crystal & case & theory & remark & result \\
\hline
RuH(PF2)2* dissociation into RuH(PF2)* and PF2* on Ru(0001) & - & optB88-vdW//rev-vdW-DF2 & this method puts whole depositions too far uphill & Δ_rE for separately adsorbed species -0.04 eV \\
dissociation of adsorbed Mo(N(CH3)2) into Mo* and N(CH3)2* on Mo(110) & - & r²SCAN+rVV10//rev-vdW-DF2 & this method puts whole depositions too far uphill & Δ_rE for separately adsorbed species -0.15 eV \\
amorphous SiO2 with 4.1 OH per nm² & reaction [C4H7O2]* + MoCl5 → Cl* + [C4H7O2]MoCl4 at a full inhibitor layer of butanoic acid (bound by nPrCOOH + OH* → C4H7O2* + H2O; 3.4 per nm²), 1.45 nm² cell & optB88-vdW//r²SCAN+rVV10 & not checked against measurements; one patch of a glass that a learned potential made; the slab has a lower form & energy change of reaction from isolated reactants to adsorbed products -1.19 eV \\